Computed values

| Formula | Space group | Functional | Remark | Atomic volume [A^3/atom] |
|---|---|---|---|---|
| tetragonal Al<sub>4</sub>As<sub>2</sub>NP | I-4 | HSE06 | - | 18.3 |
| orthorhombic AlBiO<sub>4</sub> | Cmmm | OFR2 | - | 11.3 |
| tetragonal Co<sub>2</sub>ReTi<sub>3</sub> | P4/mmm | PET-OMat-S (machine-learned potential) | - | 14.0 |
| Pd5AuIn2 | I4/mmm | optB88-vdW | - | 16.8 |
| rhombohedral Fe<sub>3</sub>O<sub>6</sub>V | R3 | PET-OMat-S (machine-learned potential) | not the ground state | 10.6 |
| tetragonal ordered Mg<sub>0.5</sub>Hg<sub>0.5</sub>S | I-42d | r2SCAN-L | - | 24.3 |
| trigonal S<sub>5</sub>SeZn<sub>6</sub> | P3m1 | r2SCAN | - | 20.1 |
| WGe2 | I4/mmm | r2SCAN+SOC | - | 15.1 |